Simulation summary

formula	symmetry	case	functional	remark	E_surf [J m-2]	experiment
orthorhombic ZnGeN₂	Pna2₁	(100) slab, 11.0 Å film	DFT-PBE	-	1.52	-
delta′-NbN	P63/mmc	(10-10) surface, 10.2 Å film	PET-OMAD-S (machine-learned potential)	-	1.94	-
ZnO	F4̄3m	(110) slab, 6.4 Å film	MACE-MPA-0 (machine-learned potential)	-	0.93	-
IrNi₂Cu	Pmmm	(110) slab, 6.3 Å film	PW91	-	2.24	-
Co2Cu	P2/m	(001) surface, 12.1 Å film	MEAM (force field)	-	1.51	-
bcc Au	-	(111) slab, 13.1 Å film	DFT-PBE	doubtful: it includes the strain energy of another functional's geometry	1.36	Au (Fm-3m): mean surface energy = 1.4 J/m² (solid-vapor)
ordered NbAs₀.₅P₀.₅	Imm2	(010) slab, 5.1 Å film	PET-MAD-S 1.6 (machine-learned potential)	-	2.59	-
KCO₂	Pbam	(010) slab, 11.1 Å film	DFT-PBE	-	1.38	-
2H-CuAlO₂	P6₃/mmc	(112̄0) slab, 7.2 Å film	DFT-PBEsol	doubtful: it includes the strain energy of another functional's geometry	1.49	-
Pb₃SSe₂	P3̄m1	(112̄0) slab, 8.7 Å film	DFT-PBEsol	doubtful: it includes the strain energy of another functional's geometry	0.44	-
TiIrSi₂	Pmc2₁	(010) slab, 4.6 Å film	optB88-vdW	doubtful: it includes the strain energy of another functional's geometry	1.51	-
HfW₅N₆	P3̄1m	(101̄0) slab, 4.3 Å film	DFT-PBE	-	2.42	-
α′-Ag3In	Pm-3m	(111) surface, 4.8 Å film	DFT-PBE	doubtful: it includes the strain energy of another functional's geometry	0.49	-
NaCl	-	(110) slab, 5.9 Å film	DFT (LDA)	doubtful: it includes the strain energy of another functional's geometry	0.45	NaCl (Fm-3m): surface energy = 0.3 J/m² (experimental)
alpha-AuTi3	Pm-3m	(111) surface, 9.3 Å film	PET-OMAD-S (machine-learned potential)	-	1.88	-
CoNiAl₂	P4/mmm	(110) slab, 8.2 Å film	DFT-PBE	-	1.76	-
In₃Al₂As₂Sb₃	Imm2	(100) slab, 4.4 Å film	rev-vdW-DF2	doubtful: it includes the strain energy of another functional's geometry	0.49	-
Nb₄CrN₅	I4/mmm	(001) slab, 11.0 Å film	SevenNet-0 (machine-learned potential)	not the ground state	0.80	-
MoRu	P6̄m2	(112̄0) slab, 4.1 Å film	PET-OMAD-S (machine-learned potential)	-	2.85	-
La3Sc	Imm2	(100) surface, 3.6 Å film	optB88-vdW	doubtful: it includes the strain energy of another functional's geometry	0.94	-
Heusler Ni₂MgSn	-	(110) slab, 8.6 Å film	DFT-PBEsol	-	1.16	-
PdPb₂	I4/mcm	(100) slab, 10.5 Å film	MACE-MPA-0 (machine-learned potential)	-	0.48	-
B2 ZrOs	-	(110) slab, 7.0 Å film	PET-MAD-S 1.6 (machine-learned potential)	-	2.65	-
Mg₂PdZn	P4/mmm	(110) slab, 4.5 Å film	PET-OMAD-S (machine-learned potential)	-	0.99	-